r²SCAN run on V_O carrying 2 extra H atoms near the Al2O3/In0.5Ga0.5As(110) heterointerface, 0.3 Å deep in amorphous Al2O3, taking interface 1, its contact with the top (110) face of In0.5Ga0.5As, as the origin (remark: one site in one model; one charge is only metastable; includes a wider rearrangement of the stack; the same calculation in HSE06 missed its lab check) finished: transition level above valence band of In0.5Ga0.5As (+2/+1) = 1.69 eV
HISS run on In vacancy near the heterointerface of In0.5Ga0.5As grown pseudomorphically on InP(001), d = 6.7 Å from interface 1 into InP, NN: 4 P (remark: one site in one model; one charge is only metastable; the defect moves or rebonds away from this site; the same calculation in HSE06 missed its lab check) finished: transition level above valence band of In0.5Ga0.5As (+2/+1) = -0.29 eV, transition level above valence band of In0.5Ga0.5As (+1/0) = 1.05 eV